First-principles data

monoclinic Ca₂Pt₂In₃ (C2/m) by r2SCAN meta-GGA -> width of the photon-energy range with hyperbolic dispersion 0.00 eV, average interband ε₂ between 800 and 2500 nm 33
orthorhombic La₅NiAu₂ (Pbam) by r2SCAN meta-GGA -> width of the photon-energy range with hyperbolic dispersion 0.00 eV, average interband ε₂ between 800 and 2500 nm 47
Ca5MgGa4 (P4/mmm) by r2SCAN meta-GGA -> width of the photon-energy range with hyperbolic dispersion 0.00 eV, average interband ε₂ between 800 and 2500 nm 26
Mg3Al (Imm2) by r2SCAN meta-GGA -> width of the photon-energy range with hyperbolic dispersion 0.00 eV, average interband ε₂ between 800 and 2500 nm 79
orthorhombic Hf₂TiNi₂ (Immm) by r2SCAN meta-GGA -> width of the photon-energy range with hyperbolic dispersion 0.00 eV, average interband ε₂ between 800 and 2500 nm 45
BaMgAs2 (I4/mmm) by r²SCAN+rVV10 -> width of the photon-energy range with hyperbolic dispersion 1.61 eV, average interband ε₂ between 800 and 2500 nm 3.6
tetragonal Ca₂PdPt₄Si₃ (P4̄m2) by r2SCAN meta-GGA -> width of the photon-energy range with hyperbolic dispersion 0.00 eV, average interband ε₂ between 800 and 2500 nm 34
rhombohedral Sr₃Au₂ (R3̄) by r2SCAN meta-GGA -> width of the photon-energy range with hyperbolic dispersion 0.00 eV, average interband ε₂ between 800 and 2500 nm 32
orthorhombic V₆RuRh (Cmmm) by r2SCAN meta-GGA -> width of the photon-energy range with hyperbolic dispersion 0.00 eV, average interband ε₂ between 800 and 2500 nm 65
BaAu4Sn4 (C2/m) by r2SCAN meta-GGA -> width of the photon-energy range with hyperbolic dispersion 0.00 eV, average interband ε₂ between 800 and 2500 nm 45
Mg4Ir2InSi (P-6m2) by r2SCAN meta-GGA -> width of the photon-energy range with hyperbolic dispersion 0.00 eV, average interband ε₂ between 800 and 2500 nm 17
SrPdSn (P-62m) by r2SCAN meta-GGA -> width of the photon-energy range with hyperbolic dispersion 0.00 eV, average interband ε₂ between 800 and 2500 nm 26
tetragonal Hf₃RhIr₂ (P4/mmm) by r2SCAN meta-GGA -> width of the photon-energy range with hyperbolic dispersion 0.00 eV, average interband ε₂ between 800 and 2500 nm 26
rhombohedral Y₃Ni₇Zn₂ (R3̄m) by r2SCAN meta-GGA -> width of the photon-energy range with hyperbolic dispersion 0.00 eV, average interband ε₂ between 800 and 2500 nm 57
tetragonal MgNiRh₂N (P4/mmm) by r2SCAN meta-GGA -> width of the photon-energy range with hyperbolic dispersion 0.00 eV, average interband ε₂ between 800 and 2500 nm 42
ScAgBi2 (P4/mmm) by r2SCAN meta-GGA -> width of the photon-energy range with hyperbolic dispersion 0.00 eV, average interband ε₂ between 800 and 2500 nm 27